When the reaction Te-O + H2O → Te-OH + H-O of one molecule with one Te-O bond in TeO2 with an amorphous structure (at one 2.13 Å bond picked for a low transition state, with the attacked Te bonded to 4 O, and the leaving O to 2 Te at an angle of 112° to the bond, with the molecule beside it, before it reacts) is calculated with r2SCAN+rVV10 (remark: a learned potential made the glass; other bonds change too), the QTAIM charge of the attacked Te center is 2.34 e, the net Bader charge on the departing O is -1.18 e, the net Bader charge on the reacting molecule's O is -1.28 e and the QTAIM charge of the transferred H atom is 0.65 e.